Computed values

[r²SCAN+U] Ni2Bi3Sb3O14 (C2, No. 5): shear modulus μ = 66.4 GPa, Young's modulus E = 170 GPa
[r²SCAN+rVV10] Al2Be3GeSe4 (C2, No. 5): shear modulus μ = 45 GPa, Young's modulus E = 112 GPa
[r²SCAN] ZnSc2C (P4/nmm, No. 129): shear modulus μ = 59 GPa, Young's modulus E = 149 GPa
[r²SCAN] Hf2ON2 (P-3c1, No. 165): shear modulus μ = 104 GPa, Young's modulus E = 269 GPa
[r²SCAN] 3R-copper aluminum oxide: shear modulus μ = 89 GPa, Young's modulus E = 230 GPa
[r²SCAN] AlNa2K3Ge2S8 (P1, No. 1): shear modulus μ = 6 GPa, Young's modulus E = 16 GPa
[r²SCAN] Ti3N5 (P4/nmm, No. 129): shear modulus μ = 59 GPa, Young's modulus E = 142 GPa
[r²SCAN+rVV10] AgPdMg2GeSb (Pmm2, No. 25): shear modulus μ = 29 GPa, Young's modulus E = 77 GPa
[r²SCAN] IrBiSe (P2_13, No. 198): shear modulus μ = 76 GPa, Young's modulus E = 191 GPa
[r²SCAN] Sn2Au3Si3P6 (I-43m, No. 217): shear modulus μ = 41 GPa, Young's modulus E = 107 GPa
[r²SCAN+rVV10] ThOSe (P4/nmm): shear modulus μ = 67 GPa, Young's modulus E = 171 GPa
[r²SCAN+U] Cr12O17 (C2): shear modulus μ = 111 GPa, Young's modulus E = 282 GPa